DFT results

## single-layer GeSe with the SnS-type structure, at +4% biaxial strain, relaxed from a polar start
r2SCAN+rVV10 results
remark: not checked against measurements
shortest Ge-Se distance (Ge with 5 neighbors): 2.52 Å
longest Ge-Se distance (Ge with 5 neighbors): 3.67 Å